MnCuYTe₃ (#63), Ga dopant on a Mn site, substituted fraction x = 1/6 / r2SCAN+rVV10 / DOS near EF (about ±0.4 eV): 0.211 states/eV per atom / spin polarization near the Fermi level: 54.23 % / net μ_spin per cell: 24.11 μ_B / highest spin magnetic moment among all atomic sites: 4.378 μ_B